[PBEsol] K2S2O5 [#11], -2.25% (001) biaxial strain: strain energy = 2.874 meV atom⁻¹, average of the two in-plane principal stresses (tension taken as positive) = -1.083 GPa
[rev-vdW-DF2] Sb2S2Te [#166], -0.75% (0001) biaxial strain: strain energy = 0.954 meV atom⁻¹, average of the two in-plane principal stresses (tension taken as positive) = -0.662 GPa
[r2SCAN] Sc2InAlN4 [Pm], +2% uniaxial strain along [010], other dimensions held: strain energy = 4.186 meV atom⁻¹, uniaxial normal stress (compression negative) = 4.889 GPa
[MACE-MPA-0 (machine-learned potential)] pyrite-type magnesium peroxide, -0.5% (001) biaxial strain: strain energy = 0.316 meV atom⁻¹, average of the two in-plane principal stresses (tension taken as positive) = -1.041 GPa
[r2SCAN] BaCaIn2Al2Te8 [#89], -2% (001) biaxial strain: strain energy = 4.784 meV atom⁻¹, average of the two in-plane principal stresses (tension taken as positive) = -1.108 GPa
[rigid-ion Morse (force field)] MgZnO2 [#160], +2% (0001) biaxial strain: strain energy = 6.745 meV atom⁻¹, average of the two in-plane principal stresses (tension taken as positive) = 4.467 GPa
[PBEsol] delafossite copper(I) aluminate [#166], -2% (11-20) biaxial strain: strain energy = 13.05 meV atom⁻¹, average of the two in-plane principal stresses (tension taken as positive) = -10.52 GPa
[SevenNet-l3i5 (machine-learned potential)] zinc-blende aluminium phosphide, -2.4% (111) biaxial strain, out-of-plane dimension fixed: strain energy = 16.71 meV atom⁻¹, average of the two in-plane principal stresses (tension taken as positive) = -5.643 GPa
[r2SCAN] LiCaRuGa3 [#160], +1.5% (0001) biaxial strain, out-of-plane dimension fixed (remark: doubtful: two programs disagree under PBEsol): strain energy = 4.309 meV atom⁻¹
[PBEsol+D3] Li2CdGeSe2Te2 [#42], +2% (010) biaxial strain: strain energy = 3.537 meV atom⁻¹, average of the two in-plane principal stresses (tension taken as positive) = 1.072 GPa
[WC] Be2SnGeAs4 [I-4], +2% biaxial strain in the (001) plane, other dimensions held: strain energy = 8.010 meV atom⁻¹, average of the two in-plane principal stresses (tension taken as positive) = 3.034 GPa
[GFN1-xTB (tight binding)] AlB3N4 [#6], uniaxial strain ∥ [001]: -1.5%: strain energy = 1.082 meV atom⁻¹, uniaxial normal stress (compression negative) = -2.901 GPa
[r2SCAN] zinc-blende cadmium(II) sulfide, -1% (110) biaxial strain: strain energy = 1.609 meV atom⁻¹, average of the two in-plane principal stresses (tension taken as positive) = -0.866 GPa
[PBEsol] LiNbO3-type zinc metagermanate [#161], uniaxial strain ∥ [11-20]: +2%, transverse dimensions constant: strain energy = 4.499 meV atom⁻¹, uniaxial normal stress (compression negative) = 7.381 GPa
[r2SCAN] Rb2AuCl [#63], uniaxial strain ∥ [010]: -1.2%: strain energy = 0.442 meV atom⁻¹, uniaxial normal stress (compression negative) = -0.327 GPa
[MACE-MPA-0 (machine-learned potential)] Be2Cd2ZnHgS6 [#8], +0.75% [100]/[010] shear strain: strain energy = 0.052 meV atom⁻¹, shear stress σs = 0.104 GPa
[SevenNet-0 (machine-learned potential)] Tl2CdZnF6 [#123], -1.2% (001) biaxial strain: strain energy = 1.640 meV atom⁻¹, average of the two in-plane principal stresses (tension taken as positive) = -1.355 GPa
[PBEsol] AlN (aluminum nitride) [#216], uniaxial strain ∥ [110]: -3%, transverse dimensions constant: strain energy = 12.55 meV atom⁻¹, uniaxial normal stress (compression negative) = -12.98 GPa
[EAM (force field)] CoNiCuAl3 [#156], -1.6% (11-20) biaxial strain: strain energy = 4.157 meV atom⁻¹, average of the two in-plane principal stresses (tension taken as positive) = -3.313 GPa
[PBEsol] Ga2Se2Te [#109], uniaxial strain ∥ [001]: -1%: strain energy = 0.326 meV atom⁻¹, uniaxial normal stress (compression negative) = -0.371 GPa
[r2SCAN+rVV10] 2H-BaNiO3 [P63/mmc], +1.5% biaxial strain in the (10-10) plane, other dimensions held: strain energy = 4.763 meV atom⁻¹, average of the two in-plane principal stresses (tension taken as positive) = 3.778 GPa
[r2SCAN+rVV10] Ge5SnS5Te [P3m1], -2.4% biaxial strain in the (0001) plane (remark: doubtful: it relaxed to a cell whose proportions differ from the given one's by over 8%): strain energy = 0.424 meV atom⁻¹, average of the two in-plane principal stresses (tension taken as positive) = -0.435 GPa
[SevenNet-l3i5 (machine-learned potential)] In3Al2AsSb4 [#160], -1.5% (0001) biaxial strain: strain energy = 3.467 meV atom⁻¹, average of the two in-plane principal stresses (tension taken as positive) = -1.147 GPa
[LDA] SrClBr [#166], -0.5% (11-20) biaxial strain: strain energy = 0.276 meV atom⁻¹, average of the two in-plane principal stresses (tension taken as positive) = -0.270 GPa